DFT results

| Crystal | Method | Remark | std. dev. of ΔEr among sites (O vacancy filling, reactant ½N2, charge state +2 to -1, Fermi level at the CB minimum) [eV] |
|---|---|---|---|
| substitutional nitrogen impurity (N_O) in an amorphous oxide of In and Ga in the atomic ratio 1:5 | HISS | a learned potential made the glass; not checked against measurements, and a related check on crystals missed; the sites that gave a value needn't be typical | 1.33 |